DFT results

formula, case, theory, remark, result
pair of neutral Mo and Sb atoms in vacuum, "unrestricted formalism, lowest electronic state obtained", scalar-relativistic r2SCAN, "spin-contaminated, so the true ground state's may differ", net number of unpaired spins (1.4 Å apart) 1; net number of unpaired spins (2.2 Å apart) 3; net number of unpaired spins (2.4 Å apart) 3
pair of neutral He and W atoms in vacuum, "unrestricted formalism, lowest electronic state obtained", scalar-relativistic LDA, unlike r2SCAN's, net number of unpaired spins (0.5 Å apart) 0.00; net number of unpaired spins (0.6 Å apart) 0.00; net number of unpaired spins (0.7 Å apart) 0.00; net number of unpaired spins (0.8 Å apart) 0.00; net number of unpaired spins (0.9 Å apart) 0.00; net number of unpaired spins (1 Å apart) 0.00
an isolated pair of neutral K and Xe atoms, "lowest electronic state found, spin-unrestricted", scalar-relativistic r2SCAN, -, net number of unpaired spins (1.2 Å apart) 3; net number of unpaired spins (1.3 Å apart) 1; net number of unpaired spins (1.4 Å apart) 1; net number of unpaired spins (1.5 Å apart) 1; net number of unpaired spins (1.6 Å apart) 1; net number of unpaired spins (1.8 Å apart) 1
pair of neutral Na and Kr atoms in vacuum, "unrestricted formalism, lowest electronic state obtained", scalar-relativistic r2SCAN, -, net number of unpaired spins (0.5 Å apart) 1; net number of unpaired spins (0.6 Å apart) 1; net number of unpaired spins (0.7 Å apart) 1; net number of unpaired spins (0.8 Å apart) 1; net number of unpaired spins (0.9 Å apart) 1; net number of unpaired spins (1 Å apart) 1
pair of neutral Kr and Ag atoms in vacuum, "unrestricted formalism, lowest electronic state obtained", scalar-relativistic PBE0, unlike r2SCAN's, net number of unpaired spins (0.4 Å apart) 3
pair of neutral Be and V atoms in vacuum, "unrestricted formalism, lowest electronic state obtained", scalar-relativistic r2SCAN, -, net number of unpaired spins (0.8 Å apart) 1; net number of unpaired spins (0.9 Å apart) 1; net number of unpaired spins (1 Å apart) 1; net number of unpaired spins (1.1 Å apart) 1; net number of unpaired spins (1.2 Å apart) 1; net number of unpaired spins (1.3 Å apart) 3
pair of neutral Cu and In atoms in vacuum, "unrestricted formalism, lowest electronic state obtained", scalar-relativistic PBE0, unlike r2SCAN's, net number of unpaired spins (0.45 Å apart) 0.00
pair of neutral Al and Y atoms in vacuum, "unrestricted formalism, lowest electronic state obtained", scalar-relativistic MP2, "less sure, as one determinant describes the pair poorly; unlike r2SCAN's", net number of unpaired spins (2.4 Å apart) 4